DFT results

| crystal | symmetry | case | functional | remark | result |
|---|---|---|---|---|---|
| TiP4 | Cmmm, orthorhombic | - | PBEsol | - | a 5.013 Å; unit-cell edge length b 10.14 Å; cell length c 3.083 Å; ρ_calc 3.641 g/cc; ⟨dNN⟩ 2.273 Å; average distance between P and its 2 nearest neighbours 2.213 Å |
| InCuNi2(100) surface | I-4m2, tetragonal | 5.6 Å slab | r²SCAN | - | ⟨dNN⟩ 2.539 Å; distance between the top and bottom atomic planes of the slab 4.100 Å; minimum atomic pair distance r_min 2.483 Å |
| ZnBa2NAs | P2_1/m, monoclinic | - | PET-MAD-S 1.6 (machine-learned potential) | - | bulk modulus B0 46 GPa |
| Ba2VO4 | P21/c | Cl substituting for O (site 3 of 4), 1 in 16 | B3PW91 | doubtful | calculated largest energy gap near the Fermi level 2.657 eV |
| TiLiSi2O6 clinopyroxene | C2/c, monoclinic | - | MACE-MPA-0+D3(BJ) (machine-learned potential) | - | atomic volume 10.6 Å^3/atom |
| ZnNi2Mn | P4/mmm, tetragonal | neutral nickel vacancy defect, supercell of 32 atoms | r²SCAN | - | DOS within ~0.4 eV of EF 0.359 states/eV per atom; spin polarization P close to the Fermi level -12.27 %; total spin moment per cell 39.16 Bohr magnetons; largest on-site spin moment 3.880 Bohr magnetons |
| Ga3InAg4La2 | P-4m2, tetragonal | neutral gallium vacancy defect (4-fold site), supercell of 30 atoms | r²SCAN | - | DOS within ~0.4 eV of EF 0.598 states/eV per atom |
| TiTa3Nb2C3 | P3m1 | W substituting for Ta (site 1 of 3), 1 in 12 | r²SCAN | - | DOS within ~0.4 eV of EF 0.425 states/eV per atom |